[LDA] hexagonal ZrO (P-62m): bulk modulus = 230 GPa
[HSE06, as a correction to r2SCAN+U] trigonal CaNiTeO6 (P312), (0001) surface plane, against: GaAs: IP_HSE06 = 5.90 eV, HSE06 electron affinity = 2.72 eV
[RPA, on RPBE's structures] hexagonal BaPd2Au3 (P6/mmm), (10-11) surface plane: OH adsorption energy E_ads calculated within the random-phase approximation (RPA) = -0.44 eV
[r2SCAN] trigonal LaAl2Si2 (P-3m1), (10-12) surface plane: work function = 4.09 eV